DFT results

Crystal & Case & Functional & Remark & Result \\
\hline
N vacancy with added H near the Si$_{3}$N$_{4}$/Si(001) interface & 0.1 Å into the Si from interface 1 & HISS & one site in one model; includes a wider rearrangement of the stack; not checked against measurements & energy required to remove the H atom to a free neutral atom at fixed defect charge +1 3.07 eV; energy required to remove the H atom to a free neutral atom at fixed defect charge 0 3.50 eV; energy gained on binding a free hydrogen atom when the Fermi level lies at silicon mid-gap 3.50 eV; hydrogen binding energy referenced to the free atom for a Fermi level at the silicon conduction band edge (positive when bound) 3.26 eV \\
defect complex of an oxygen vacancy and an added hydrogen atom near the a-Al$_{2}$O$_{3}$/a-InGaZnO$_{4}$ heterointerface & 0.4 Å into the amorphous Al2O3 from interface 2 & HSE06 & one site in one model; includes a wider rearrangement of the stack; an unsure charge correction; a lower structure may be missing; the passivant doesn't stay bonded at the defect; not checked against measurements & energy required to remove the H atom to a free neutral atom at fixed defect charge +2 1.76 eV; binding energy with respect to atomic H (positive = exothermic binding) at E$_{F}$ = E$_{V}$ of amorphous InGaZnO$_{4}$ 6.00 eV; energy released on binding a free H atom, with the Fermi level at mid-gap of amorphous InGaZnO$_{4}$ 4.68 eV; dissociation energy for release of a free H atom, E$_{F}$ = E$_{CBM}$ of a-InGaZnO$_{4}$ 3.37 eV \\